{"formula": "SiO2(101) (α-cristobalite, 4.9 single silanols/nm²)", "case": "loss peak (mostly the umbrella of CH3 bonded to Si) in the infrared difference spectrum (after less before, reacting groups only, field normal to the surface, 20 cm-1 line width) of the step O-SiMe3* + [AlMe2(OiPr)]2 → O-Al2Me3(OiPr)2* + SiMe4 (earlier: SiMe3(NMe2) binds at O-H and loses NMe2 as HNMe2), 1.6 nm² supercell", "xc": "r²SCAN+rVV10", "remark": "such values missed their lab check in r2SCAN+rVV10; the product may have lower forms", "harmonic vibrational wavenumber ν̃ [1/cm]": 1274}